DFT results

## non-crystalline InGaZnO4, O atom (bonded to 1 Ga and 2 Zn; to 1 In, 1 Ga and 2 Zn without the defect; 3.02 Å from the defect) at an O vacancy (charge 0; the missing O was bonded to 1 Ga and 2 Zn; nearest metals Ga at 1.5 Å, Zn at 1.5 Å, Zn at 2.2 Å, Ga at 3.2 Å and Ga at 3.6 Å)
LAK on r2SCAN geometries results
remark: such values missed their lab check; a learned potential made the glass; the sign means little, as η is near 1
electric quadrupole coupling constant C_Q of the O-17 nucleus: 3.24 MHz

## a-In–Ga–Zn–O with cation ratio In:Ga:Zn = 1:1:4, O atom (bonded to 2 Ga and 2 Zn; 3.24 Å from the defect) at interstitial H (charge +1; as a hydroxyl; nearest metals Zn at 2.4 Å, Ga at 2.5 Å, Zn at 2.7 Å, Zn at 2.7 Å and Zn at 2.7 Å)
HSE06 on r2SCAN geometries results
remark: such values missed their lab check; a learned potential made the glass; includes a lasting rearrangement of the glass
electric quadrupole coupling constant C_Q of the O-17 nucleus: 3.91 MHz

## amorphous In-Zn mixed oxide with a molar In-to-Zn ratio of 1:2, O atom (bonded to 1 In and 2 Zn; 3.59 Å from the defect) at interstitial H (charge -1; as H on metal; nearest metals Zn at 1.6 Å, In at 1.9 Å, Zn at 2.7 Å, Zn at 2.8 Å and Zn at 2.8 Å)
HSE06 on r2SCAN geometries results
remark: such values missed their lab check; a learned potential made the glass; the structure isn't a minimum in HSE06; usually not the lowest form at this charge; the sign means little, as η is near 1
electric quadrupole coupling constant C_Q of the O-17 nucleus: -2.05 MHz

## amorphous In-Ga-Zn oxide (In:Ga:Zn = 3:2:1), O atom (bonded to 1 In and 2 Ga; to 2 In and 1 Ga without the defect; 1.73 Å from the defect) at interstitial H (charge -1; as a hydroxyl; nearest metals Ga at 2.4 Å, Zn at 2.6 Å, In at 2.7 Å, Ga at 2.8 Å and In at 2.9 Å)
HSE06 on r2SCAN geometries results
remark: such values missed their lab check; a learned potential made the glass; it may ionize in a larger cell; metals trap two of the electrons, and in HSE06 such forms are almost never as stable as charge +1
electric quadrupole coupling constant C_Q of the O-17 nucleus: -3.08 MHz

## a-In–Ga–Zn–O with cation ratio In:Ga:Zn = 4:2:3, O atom (bonded to 4 In at 2.12 to 2.27 Å), defect-free, melt-quenched sample 4
HSE06 on r2SCAN geometries results
remark: such values missed their lab check; a learned potential made the glass
electric quadrupole coupling constant C_Q of the O-17 nucleus: -3.56 MHz

## amorphous In-Ga-Zn oxide (In:Ga:Zn = 2:1:1), O atom (bonded to 2 In, 1 Ga and 1 Zn at 1.91 to 2.16 Å), defect-free, quenched sample 4
HSE06 on r2SCAN geometries results
remark: such values missed their lab check; a learned potential made the glass
electric quadrupole coupling constant C_Q of the O-17 nucleus: 0.43 MHz

## non-crystalline Ga2O3, O atom (bonded to 3 Ga; 2.40 Å from the defect) at interstitial H (charge -1; as a hydroxyl; nearest metals Ga at 2.4 Å, Ga at 2.4 Å, Ga at 2.5 Å, Ga at 2.8 Å and Ga at 3.2 Å)
HSE06 on r2SCAN geometries results
remark: such values missed their lab check; a learned potential made the glass; metals trap two of the electrons, and in HSE06 such forms are almost never as stable as charge +1; includes a lasting rearrangement of the glass
electric quadrupole coupling constant C_Q of the O-17 nucleus: 5.00 MHz

## amorphous In-Ga mixed oxide with a molar In-to-Ga ratio of 3:1, O atom (bonded to 3 In at 2.10 to 2.16 Å), defect-free, melt-quenched sample 1
r2SCAN results
remark: such values missed their lab check; a learned potential made the glass
electric quadrupole coupling constant C_Q of the O-17 nucleus: 5.18 MHz
quadrupolar asymmetry: 0.43

## amorphous In-Ga-Zn oxide (In:Ga:Zn = 1:3:2), O atom (bonded to 1 Ga and 2 Zn at 1.82 to 1.97 Å), defect-free, quenched sample 7
HSE06 on r2SCAN geometries results
remark: such values missed their lab check; a learned potential made the glass
electric quadrupole coupling constant C_Q of the O-17 nucleus: 4.82 MHz

## amorphous In-Ga-Zn oxide (In:Ga:Zn = 1:3:6), O atom (bonded to 1 Ga and 3 Zn at 1.88 to 2.07 Å), defect-free, quenched sample 1
r2SCAN results
remark: such values missed their lab check; a learned potential made the glass
electric quadrupole coupling constant C_Q of the O-17 nucleus: -3.25 MHz
quadrupolar asymmetry: 0.27

## amorphous Ga-Zn mixed oxide with a molar Ga-to-Zn ratio of 2:1, O atom (bonded to 3 Ga; to 3 Ga and 1 Zn without the defect; 3.35 Å from the defect) at an O vacancy (charge +2; the missing O was bonded to 2 Ga and 1 Zn; nearest metals Zn at 2.6 Å, Ga at 2.9 Å, Ga at 3.0 Å, Ga at 3.1 Å and Ga at 3.2 Å)
r2SCAN results
remark: such values missed their lab check; a learned potential made the glass
electric quadrupole coupling constant C_Q of the O-17 nucleus: 4.28 MHz
quadrupolar asymmetry: 0.88

## a-In–Ga–Zn–O with cation ratio In:Ga:Zn = 3:1:2, O atom (bonded to 2 In, 1 Ga and 1 Zn; 3.55 Å from the defect) at interstitial H (charge -1; as a hydroxyl; nearest metals Zn at 2.3 Å, Zn at 2.5 Å, In at 2.8 Å, In at 2.8 Å and Zn at 2.9 Å)
HSE06 on r2SCAN geometries results
remark: such values missed their lab check; a learned potential made the glass; it may ionize in a larger cell; metals trap two of the electrons, and in HSE06 such forms are almost never as stable as charge +1
electric quadrupole coupling constant C_Q of the O-17 nucleus: 2.54 MHz

## a-In–Ga–Zn–O with cation ratio In:Ga:Zn = 5:1:6, O atom (bonded to 2 In and 2 Zn; 3.32 Å from the defect) at interstitial H (charge -1; as a hydroxyl; nearest metals In at 2.5 Å, In at 2.6 Å, Zn at 2.6 Å, Zn at 2.7 Å and In at 2.9 Å)
HSE06 on r2SCAN geometries results
remark: such values missed their lab check; a learned potential made the glass; it may ionize in a larger cell; metals trap two of the electrons, and in HSE06 such forms are almost never as stable as charge +1; includes a lasting rearrangement of the glass; the sign means little, as η is near 1
electric quadrupole coupling constant C_Q of the O-17 nucleus: 2.80 MHz

## a-In–Ga–Zn–O with cation ratio In:Ga:Zn = 10:1:1, O atom (bonded to 2 Ga and 1 Zn; 2.21 Å from the defect) at interstitial H (charge -1; as a hydroxyl; nearest metals Ga at 2.4 Å, In at 2.4 Å, Zn at 2.6 Å, In at 2.8 Å and In at 3.1 Å)
r2SCAN results
remark: such values missed their lab check; a learned potential made the glass; metals trap two of the electrons, and in HSE06 such forms are almost never as stable as charge +1; includes a lasting rearrangement of the glass
electric quadrupole coupling constant C_Q of the O-17 nucleus: 4.43 MHz
quadrupolar asymmetry: 0.27

## a-In–Ga–Zn–O with cation ratio In:Ga:Zn = 1:2:1, O atom (bonded to 2 In and 2 Zn; 3.56 Å from the defect) at an O vacancy holding one H (charge +1; as H on metal; the missing O was bonded to 1 In, 1 Ga and 1 Zn; nearest metals Ga at 1.7 Å, Zn at 1.9 Å, In at 2.9 Å, Zn at 3.5 Å and Ga at 3.5 Å)
HSE06 on r2SCAN geometries results
remark: such values missed their lab check; a learned potential made the glass; includes a lasting rearrangement of the glass
electric quadrupole coupling constant C_Q of the O-17 nucleus: 1.45 MHz

## amorphous In-Ga mixed oxide with a molar In-to-Ga ratio of 1:2, O atom (bonded to 2 In and 2 Ga at 1.96 to 2.18 Å), defect-free, melt-quenched sample 1
r2SCAN with semicore states results
remark: such values missed their lab check; a learned potential made the glass
electric quadrupole coupling constant C_Q of the O-17 nucleus: -3.30 MHz

## amorphous In-Zn mixed oxide with a molar In-to-Zn ratio of 1:5, O atom (bonded to 1 In and 3 Zn; 3.15 Å from the defect) at an O vacancy holding one H (charge -1; as H on metal; the missing O was bonded to 4 Zn; nearest metals Zn at 1.8 Å, Zn at 1.9 Å, Zn at 2.4 Å, Zn at 2.6 Å and Zn at 3.2 Å)
LAK on r2SCAN geometries results
remark: such values missed their lab check; a learned potential made the glass; it may ionize in a larger cell; metals trap two of the electrons, and in HSE06 such forms are almost never as stable as charge +1
electric quadrupole coupling constant C_Q of the O-17 nucleus: -2.04 MHz

## a-In–Ga–Zn–O with cation ratio In:Ga:Zn = 3:1:1, O atom (bonded to 3 In and 1 Ga; 2.88 Å from the defect) at interstitial H (charge -1; as H on metal; nearest metals In at 1.8 Å, Ga at 1.8 Å, In at 3.1 Å, Ga at 3.1 Å and In at 3.4 Å)
LAK on r2SCAN geometries results
remark: such values missed their lab check; a learned potential made the glass; usually not the lowest form at this charge
electric quadrupole coupling constant C_Q of the O-17 nucleus: -1.97 MHz

## a-In–Ga–Zn–O with cation ratio In:Ga:Zn = 2:2:1, O atom (bonded to 2 In and 1 Ga at 1.84 to 2.09 Å), defect-free, melt-quenched sample 8
HSE06 on r2SCAN geometries results
remark: such values missed their lab check; a learned potential made the glass
electric quadrupole coupling constant C_Q of the O-17 nucleus: 4.83 MHz

## a-In–Ga–Zn–O with cation ratio In:Ga:Zn = 2:1:2, O atom (bonded to 3 In; 2.75 Å from the defect) at an O vacancy holding two H (charge 0; as two H on metals; the missing O was bonded to 3 In and 1 Ga; nearest metals Ga at 1.9 Å, In at 2.3 Å, In at 2.6 Å, In at 2.6 Å and Ga at 3.3 Å)
r2SCAN results
remark: such values missed their lab check; a learned potential made the glass
electric quadrupole coupling constant C_Q of the O-17 nucleus: 5.73 MHz
quadrupolar asymmetry: 0.82

## non-crystalline In2O3, O atom (bonded to 3 In; 2.22 Å from the defect) at interstitial H (charge +1; as a hydroxyl; nearest metals In at 2.6 Å, In at 2.8 Å, In at 2.9 Å, In at 3.2 Å and In at 3.3 Å)
LAK on r2SCAN geometries results
remark: such values missed their lab check; a learned potential made the glass
electric quadrupole coupling constant C_Q of the O-17 nucleus: 3.61 MHz

## amorphous Ga-Zn mixed oxide with a molar Ga-to-Zn ratio of 1:5, O atom (bonded to 1 Ga and 2 Zn at 1.83 to 1.98 Å) (the lower in coupling of 2 such), defect-free, melt-quenched sample 2
r2SCAN with semicore states results
remark: such values missed their lab check; a learned potential made the glass
electric quadrupole coupling constant C_Q of the O-17 nucleus: -4.41 MHz

## amorphous In-Zn mixed oxide with a molar In-to-Zn ratio of 1:1, O atom (bonded to 3 In and 1 Zn at 1.96 to 2.59 Å), defect-free, melt-quenched sample 2
LAK on r2SCAN geometries results
remark: such values missed their lab check; a learned potential made the glass; the sign means little, as η is near 1
electric quadrupole coupling constant C_Q of the O-17 nucleus: 2.37 MHz

## a-In–Ga–Zn–O with cation ratio In:Ga:Zn = 1:1:2, O atom (bonded to 1 In, 1 Ga and 2 Zn at 1.88 to 2.26 Å), defect-free, melt-quenched sample 6
HSE06 on r2SCAN geometries results
remark: such values missed their lab check; a learned potential made the glass
electric quadrupole coupling constant C_Q of the O-17 nucleus: 2.70 MHz

## amorphous In-Ga mixed oxide with a molar In-to-Ga ratio of 1:1, O atom (bonded to 4 In; 3.83 Å from the defect) at an O vacancy holding one H (charge -1; as H on metal; the missing O was bonded to 2 In and 1 Ga; nearest metals In at 1.8 Å, In at 2.1 Å, Ga at 2.1 Å, In at 3.7 Å and Ga at 3.7 Å)
LAK on r2SCAN geometries results
remark: such values missed their lab check; a learned potential made the glass; metals trap two of the electrons, and in HSE06 such forms are almost never as stable as charge +1
electric quadrupole coupling constant C_Q of the O-17 nucleus: -2.60 MHz

## amorphous Ga-Zn mixed oxide with a molar Ga-to-Zn ratio of 1:1, O atom (bonded to 3 Ga; 2.84 Å from the defect) at an O vacancy holding two H (charge +2; as one H on metal and a hydroxyl; the missing O was bonded to 2 Ga and 1 Zn; nearest metals Ga at 1.7 Å, Ga at 2.1 Å, Zn at 2.2 Å, Zn at 3.3 Å and Zn at 3.5 Å)
HSE06 on r2SCAN geometries results
remark: such values missed their lab check; a learned potential made the glass
electric quadrupole coupling constant C_Q of the O-17 nucleus: 6.05 MHz

## a-In–Ga–Zn–O with cation ratio In:Ga:Zn = 5:1:3, O atom (bonded to 2 In and 2 Zn; 3.10 Å from the defect) (the lower in coupling of 2 such) at an O vacancy (charge 0; the missing O was bonded to 3 In and 1 Zn; nearest metals Zn at 1.6 Å, In at 2.0 Å, In at 2.2 Å, In at 2.4 Å and In at 3.6 Å)
HSE06 on r2SCAN geometries results
remark: such values missed their lab check; a learned potential made the glass; it may ionize in a larger cell
electric quadrupole coupling constant C_Q of the O-17 nucleus: -3.63 MHz

## amorphous In-Zn mixed oxide with a molar In-to-Zn ratio of 2:1, O atom (bonded to 3 In and 1 Zn; 3.03 Å from the defect) (the higher in coupling of 2 such) at interstitial H (charge -1; as H on metal; nearest metals Zn at 1.7 Å, In at 1.8 Å, Zn at 3.0 Å, In at 3.2 Å and In at 3.3 Å)
HSE06 on r2SCAN geometries results
remark: such values missed their lab check; a learned potential made the glass; usually not the lowest form at this charge
electric quadrupole coupling constant C_Q of the O-17 nucleus: 5.20 MHz

## amorphous In-Zn mixed oxide with a molar In-to-Zn ratio of 1:3, O atom (bonded to 1 In and 3 Zn; 3.40 Å from the defect) at an O vacancy (charge +2; the missing O was bonded to 2 In and 2 Zn; nearest metals In at 2.1 Å, Zn at 2.6 Å, Zn at 2.6 Å, In at 2.7 Å and Zn at 3.2 Å)
LAK on r2SCAN geometries results
remark: such values missed their lab check; a learned potential made the glass; includes a lasting rearrangement of the glass
electric quadrupole coupling constant C_Q of the O-17 nucleus: -2.17 MHz